Computed values

noncrystalline SiO₂ surface with 4.1 OH per 100 Å², etch step (*O)2SiF2 + HBr(g) → (*O)SiBrF2 + *OH (HBr breaking the Si-O back bond; once the site has reacted with 1 HF), Si center, neighbors before reaction F (1.57 Å), F (1.58 Å), O (1.60 Å) and O (1.61 Å), scission of the 1.61 Å bond, 1.45 nm² cell / transition-state theory on rev-vdW-DF2//r²SCAN+rVV10 (remark: r2SCAN+rVV10 missed its lab check on barriers; one patch of a glass that a learned potential made; one site of one small amorphous model; the surface is metastable, as it has a lower form) / log10 of the rate of crossing the barrier in s⁻¹ (from the gas at 1 Torr, per free site, 25 °C) -13.1 / log10 of the rate of crossing the barrier in s⁻¹ (from the gas at 1 Torr, per free site, 250 °C) -6.6 / log10 of the rate of crossing the barrier in s⁻¹ (from the gas at 1 Torr, per free site, 600 °C) -3.1 / log10 of the rate constant of crossing the barrier in s⁻¹ (from the adsorbed state, 25 °C) -9.3 / log10 of the rate constant of crossing the barrier in s⁻¹ (from the adsorbed state, 250 °C) -0.3 / log10 of the rate constant of crossing the barrier in s⁻¹ (from the adsorbed state, 600 °C) 4.5
otherwise H-covered Si(001)-2×1, reaction NH3(g) → NH2* + H* (dissociative adsorption) at the two atoms of one dimer (bare Si and bare Si), 2.36 nm² cell / transition-state theory on HSE06-D3(BJ)//r²SCAN+rVV10 (remark: r2SCAN+rVV10 missed its lab check on barriers) / log10 of the rate of crossing the barrier in s⁻¹ (from the gas at 1 Torr, per free site, 1000 °C) 4.7 / log10 of the rate constant of crossing the barrier in s⁻¹ (from the adsorbed state, 400 °C) 7.4 / log10 of the rate constant of crossing the barrier in s⁻¹ (from the adsorbed state, 600 °C) 8.6 / log10 of the rate constant of crossing the barrier in s⁻¹ (from the adsorbed state, 800 °C) 9.4 / log10 of the rate constant of crossing the barrier in s⁻¹ (from the adsorbed state, 1000 °C) 10.0
Si₀.₅Ge₀.₅(100)(2×1) with two Cl per dimer (one on each atom), etch step (*Ge)2(*GeCl)SiCl + HCl(g) → (*Ge)2SiCl2 + *GeHCl (HCl breaking the Si-Ge dimer bond), 1.22 nm² slab cell, reaction at the Si with starting bonds of 2.04 Å to Cl and 2.38, 2.39 and 2.46 Å to Ge, of which the 2.46 Å one is cleaved / transition-state theory on rev-vdW-DF2//r²SCAN+rVV10 (remark: r2SCAN+rVV10 missed its lab check on barriers; one random arrangement of the alloy) / log10 of the rate of crossing the barrier in s⁻¹ (from the gas at 1 Torr, per free site, 25 °C) -19.9 / log10 of the rate of crossing the barrier in s⁻¹ (from the gas at 1 Torr, per free site, 250 °C) -10.1 / log10 of the rate of crossing the barrier in s⁻¹ (from the gas at 1 Torr, per free site, 600 °C) -4.8 / log10 of the rate constant of crossing the barrier in s⁻¹ (from the adsorbed state, 25 °C) -13.2